{"formula": "La6Rh3Au", "sg": "P21/m, #11", "xc": "DFT (r2SCAN)", "elastic modulus c44 [GPa]": 11.6, "elastic modulus c55 [GPa]": 12.3, "elastic modulus c66 [GPa]": 18.8, "elastic modulus c15 [GPa]": 1.2, "elastic modulus c25 [GPa]": 3.7, "elastic modulus c35 [GPa]": 11.9}
{"formula": "Y2Ta4Zn3C3", "sg": "C2/c, #15", "xc": "DFT (r2SCAN)", "d_NN(Ta–C) [Å]": 2.14, "d_NN(Y–C) [Å]": 2.49, "minimum Zn–Zn interatomic distance [Å]": 2.79}
{"formula": "CsIO3", "sg": "R3m, #160", "xc": "DFT (r2SCAN)", "average atomic basin volume of cesium from Bader analysis [Å³]": 34.3, "average atomic basin volume of iodine from Bader analysis [Å³]": 17.1, "average atomic basin volume of oxygen from Bader analysis [Å³]": 17.3}
{"formula": "Na2ScInI6", "sg": "R3", "xc": "r2SCAN+rVV10", "energy above the convex hull [meV per atom]": 51, "cohesion energy [eV atom⁻¹]": 3.00, "D_calc [g/cm3]": 4.21, "SOC-corrected formation energy [eV atom⁻¹]": -1.201}
{"formula": "CaLa2HfO6", "sg": "R3", "xc": "DFT (r2SCAN)", "binding energy per atom relative to free atoms (SOC included) [eV atom⁻¹]": 6.94}
{"formula": "SrAcAsSe", "sg": "R3m, #160", "xc": "r2SCAN+rVV10", "energy offset between the first and second valence bands [eV]": 0.00}
{"formula": "KNaWF6", "sg": "P-31c, #163", "xc": "r2SCAN+U", "computed direct band gap [eV]": 2.32, "computed E_g^SOC [eV]": 2.26}
{"formula": "CuCoZrS4", "sg": "Imma, #74", "xc": "DFT (r2SCAN)", "conduction-band effective mass [mₑ]": 0.80}